Calculated properties

| compound | space group | case | method | remark | result |
|---|---|---|---|---|---|
| Ta₄N₃ | I4/mmm, No. 139 | point defect Ni_N, ordered alloy, most stable of the symmetry-inequivalent sites | DFT-r2SCAN | not checked against measurements | dissolution energy of Ni with bulk Ni and N₂ as reference states 4.81 eV |
| TiC (titanium(IV) carbide) | Fm3̄m, No. 225 | point defect Zn_Ti | optB86b-vdW on r²SCAN geometries | not checked against measurements | Zn impurity formation energy, referenced to bulk Zn and bulk Ti 6.34 eV |
| Ni₃Si (trinickel silicide) | Pm3̄m, No. 221 | point defect Oᵢ, energetically preferred site, O with 1 Si and 3 Ni neighbors, referenced to O₂ gas | PBEsol on rescaled r²SCAN geometries | not checked against measurements | E_sol (no ZPE) 1.07 eV; ZPE-corrected solution energy (ZPE from r2SCAN) 1.14 eV |
| hydrogen-free a-SiOC containing 9 at.% carbon (Si₄₂C₁₀O₆₄ cell) | - | one NO molecule, energetically preferred site in one glass model, centered 3.12 Å from the nearest atom of the unperturbed network, closest approach N–O at 2.96 Å | rev-vdW-DF2 on r²SCAN+rVV10 geometries | not checked against measurements; the glass is a bond-switching model; the search can miss sites where the gas takes an electron or reacts | solution energy (relative to the free gas, negative if bound) -0.30 eV |
| an extra Cu atom in hydrogenated amorphous silicon carbonitride (SiCN:H) with 21% H | - | charge 0, mean over cells' lowest sites | DD-PBE0 on r²SCAN geometries | not checked against measurements; the glass is a bond-switching model; charge or spin leaves the guest in some cells; the guest binds to a flaw of the glass in some cells; the glass settled further in some cells | solution energy relative to a free Cu atom -2.42 eV |
| WC (tungsten monocarbide) | P6̄m2, No. 187 | point defect Li_W, chemical potentials bounded by the elemental phases or spontaneous vacancy formation, competing compounds not considered | optB86b-vdW on r²SCAN geometries | not checked against measurements | heat of solution of bulk lithium at the W-rich limit 4.24 eV; heat of solution of bulk lithium at the C-rich limit 3.75 eV |
| Al₃Sc (scandium trialuminide) | Pm3̄m, No. 221 | point defect Iᵢ, most stable site, I takes a site of Al and pushes that atom out, I next to 10 Al and 4 Sc, host Al displaced off the lattice sites, I taken from HI with release of H2 | DFT-r2SCAN | not checked against measurements; the small cell strains the interstitial, raising its energy | E_sol (no ZPE) 5.62 eV; dissolution energy including zero-point vibrational energy 5.64 eV |
| Si₃₀C₁₀O₅₅H₃₀ model of organosilicate glass (SiCOH) with a methyl-to-silicon ratio of 1:3 | - | one HF molecule, energetically preferred site in one glass model, centered 2.65 Å from the nearest atom of the unperturbed network, closest approach H–O at 1.70 Å | r²SCAN on r²SCAN+rVV10 geometries | not checked against measurements; the glass is a bond-switching model | solution energy (relative to the free gas, negative if bound) -0.45 eV |
| interstitially incorporated Ir in amorphous Al₂O₃ | - | charge state 0, averaged over the lowest-energy site in each cell | r²SCAN+rVV10 on r²SCAN geometries | not checked against measurements; a learned potential made the glass | solution energy relative to bulk Ir 4.33 eV; solution energy relative to a free Ir atom -3.24 eV |
| NiAl (nickel monoaluminide) | Pm3̄m, No. 221 | point defect Pᵢ, energetically preferred site, P with 4 Ni and 4 Al neighbors, PH₃ as the P source, H₂ released | DFT-r2SCAN | not checked against measurements | E_sol (no ZPE) 4.31 eV; dissolution energy including zero-point vibrational energy 4.14 eV |
| an extra Be atom in amorphous Si3N4 | - | charge 0, mean over cells' lowest sites | DD-PBE0 on r²SCAN geometries | not checked against measurements; a learned potential made the glass; the guest binds to a flaw of the glass in some cells | solution energy relative to a free Be atom -4.25 eV |
| Si₄O₅N₂ in non-crystalline form | - | one Ar atom, energetically preferred site in one glass model, centered 2.66 Å from the nearest atom of the unperturbed network, closest approach Ar–O at 2.81 Å | rev-vdW-DF2 on r²SCAN+rVV10 geometries | not checked against measurements; a learned potential made the glass | solution energy (relative to the free gas, negative if bound) 0.08 eV |
| a-SiO₂ with OH:Si = 1:6 (Si₃₆O₇₅H₆ cell) | - | one Ar atom, energetically preferred site in one glass model, centered 3.19 Å from the nearest atom of the unperturbed network, closest approach Ar–O at 3.23 Å | r²SCAN+rVV10 | not checked against measurements; the glass is a bond-switching model | solution energy (relative to the free gas, negative if bound) -0.25 eV; ZPE correction to the solution energy 0.01 eV |
| Mo (molybdenum) | Im3̄m, No. 229 | point defect Si_Mo | PBEsol on r²SCAN geometries | not checked against measurements | solution energy of Si relative to bulk Si -0.77 eV |
| HfO₂ in non-crystalline form | - | one He atom, energetically preferred site in one glass model, centered 2.57 Å from the nearest atom of the unperturbed network, closest approach He–O at 2.60 Å | r²SCAN on r²SCAN+rVV10 geometries | not checked against measurements; a learned potential made the glass | solution energy (relative to the free gas, negative if bound) 0.14 eV |
| MoSi2 | I4/mmm | interstitial Sn | optB86b-vdW on r²SCAN geometries | not checked against measurements; may not be converged with the cell's size; a lower, disordered structure isn't counted; it pushes an atom of Si off its site | solution energy of Sn relative to bulk Sn 7.07 eV |
| interstitially incorporated Na in amorphous W₂C | - | largest interstitial voids as initial sites, relaxed, arithmetic mean over sites | DFT-r2SCAN | not checked against measurements; a learned potential made the glass; the glass settled further at some sites | solution energy relative to bulk Na 2.39 eV |
| organosilica glass (SiCOH) with Si:CH3 = 3:2 (model composition Si₂₇C₁₈O₄₅H₅₄) | - | one HF molecule, energetically preferred site in one glass model, centered 1.47 Å from the nearest atom of the unperturbed network, closest approach H–O at 1.62 Å | rev-vdW-DF2 on r²SCAN+rVV10 geometries | not checked against measurements; the glass is a bond-switching model | solution energy (relative to the free gas, negative if bound) -0.52 eV |
| MoP (molybdenum monophosphide) | P6̄m2, No. 187 | point defect Cu_P, chemical potentials bounded by the elemental phases or spontaneous vacancy formation, competing compounds not considered | PBEsol on r²SCAN geometries | not checked against measurements | heat of solution of bulk copper at the Mo-rich limit 1.13 eV; heat of solution of bulk copper at the P-rich limit 2.66 eV |
| an extra Cu atom in hydrogenated amorphous silicon carbonitride (SiCN:H) with 39% H | - | charge +1, Fermi level at mid-gap, mean over cells' lowest sites | HSE06 on r²SCAN geometries | not checked against measurements; the glass is a bond-switching model; the glass settled further in some cells | solution energy relative to a free Cu atom -1.42 eV |
| interstitially incorporated Li in amorphous GeO₂ | - | defect charge +1, E_F at mid-gap, mean over cells (lowest-energy site in each) | DD-PBE0 on r²SCAN geometries | not checked against measurements; a learned potential made the glass | solution energy relative to a free Li atom -5.41 eV |
| hydrogenated amorphous carbon (a-C:H) with 36% H (modelled as C96H54) | - | one CO molecule, at one cell's lowest site, centred 2.64 Å from the nearest atom of the undisturbed glass, closest contact O to H 2.67 Å | r²SCAN+rVV10 | not checked against measurements; the glass is a bond-switching model; for the intact gas, which may also react with the glass | solution energy (relative to the free gas, negative if bound) -0.33 eV; ZPE correction to the solution energy 0.02 eV |
| Ti (titanium) | P6₃/mmc, No. 194 | point defect Mn_Ti | optB86b-vdW on r²SCAN geometries | not checked against measurements | solution energy of Mn relative to bulk Mn 0.38 eV |
| glassy SiO_x at x = 1.5 (Si₄₄O₆₆ structural model) | - | one H2O molecule, energetically preferred site in one glass model, centered 2.79 Å from the nearest atom of the unperturbed network, closest approach H–O at 2.07 Å | PBE0-D3(BJ) on r²SCAN+rVV10 geometries | not checked against measurements; the glass is a bond-switching model | solution energy (relative to the free gas, negative if bound) -0.57 eV |